DFT results

Task: estimate the ωB97X-D3(BJ) result for the gas-phase reaction Mo(cyclo[CH2CHCHCHCHCHCH])(CO)2 + Si(OH)(NH2)3 → MoH(cyclo[CH2CHCHCHCHCHCH])(OSi(NH2)3)(CO)2 (second reactant: a molecular model of a silanol on nitride; surface modeled: silicon nitride).
Answer: entropy of reaction at 298 K and 1 bar -195.4 J/(mol K) and zero-point energy correction to the reaction enthalpy -2.8 kJ/mol

Task: estimate the ωB97X-D3(BJ) result for the gas-phase proton-transfer reaction RhCl(PF3)2 + HCOOH → Rh(HCOO)(PF3)2 + HCl.
Answer: entropy of reaction at 298 K and 1 bar -40.8 J/(mol K) and zero-point energy correction to the reaction enthalpy -10.6 kJ/mol

Task: estimate the ωB97X-D3(BJ) result for MoOF4 + Al(CH3)2Cl → MoOClF3 + Al(CH3)2F (gas-phase ligand exchange).
Answer: entropy of reaction at 298 K and 1 bar 13.8 J/(mol K) and zero-point energy correction to the reaction enthalpy -0.5 kJ/mol

Q: What does ωB97X-D3(BJ) give for the gas-phase ligand exchange MoH2Cp2 + AlH3 → MoH3Cp + AlH2Cp?
A: The entropy of reaction at 298 K and 1 bar is 86.2 J/(mol K) and the zero-point energy correction to the reaction enthalpy is -9.8 kJ/mol.

Q: What does ωB97X-D3(BJ) give for the gas-phase reaction Ru(acac)2(CO) + SiH3OH → RuH(OSiH3)(acac)2(CO) (second reactant: a molecular model of a lone silanol, in its smallest model; surface modeled: silica; acac: acetylacetonate) (remark: the product's new H bridges the metal and a ligand's carbon; a species has a lower, rearranged form)?
A: The entropy of reaction at 298 K and 1 bar is -175.8 J/(mol K) and the zero-point energy correction to the reaction enthalpy is 0.7 kJ/mol.

Q: What does ωB97X-D3(BJ) give for the gas-phase ligand exchange Pt(MeCp)(CH3)3 + SiH2Cl2 → PtH(MeCp)(CH3)2 + SiHCl2CH3?
A: The entropy of reaction at 298 K and 1 bar is 5.8 J/(mol K) and the zero-point energy correction to the reaction enthalpy is 1.3 kJ/mol.

Task: estimate the ωB97X-D3(BJ) result for NbF5 + Al(C2H5)3 → Nb(C2H5)F4 + Al(C2H5)2F (gas-phase ligand exchange).
Answer: entropy of reaction at 298 K and 1 bar 21.3 J/(mol K) and zero-point energy correction to the reaction enthalpy 2.2 kJ/mol

Task: estimate the ωB97X-D3(BJ) result for the silyl-transfer reaction HfCl4 + SiH4 → Hf(SiH3)Cl3 + HCl in the gas phase.
Answer: entropy of reaction at 298 K and 1 bar 23.4 J/(mol K) and zero-point energy correction to the reaction enthalpy -4.6 kJ/mol